Computed values

La2Ge2Te in #166
functional: r²SCAN+rVV10
minimum Grüneisen parameter of zone-center modes above 50 cm⁻¹: 0.19
−∂ln ω/∂ln V of the highest-frequency phonon at Γ: 1.54
Raman pressure coefficient ∂ω/∂p (highest-frequency Raman line): 8.05 cm⁻¹ per GPa
pressure coefficient dν/dP of the highest optical mode at Γ: 4.01 cm⁻¹ per GPa
highest Γ-point phonon frequency without LO–TO splitting: 165 cm-1
bulk modulus from hydrostatic compression: 63 GPa

ZnGa2GeN4 in #121
functional: r²SCAN
minimum Grüneisen parameter of zone-center modes above 50 cm⁻¹: 0.37
−∂ln ω/∂ln V of the highest-frequency phonon at Γ: 1.27
pressure coefficient dν/dP of the highest optical mode at Γ: 4.83 cm⁻¹ per GPa
highest Γ-point phonon frequency without LO–TO splitting: 734 cm-1
Raman pressure coefficient ∂ω/∂p (highest-frequency Raman line): 4.83 cm⁻¹ per GPa
bulk modulus from hydrostatic compression: 193 GPa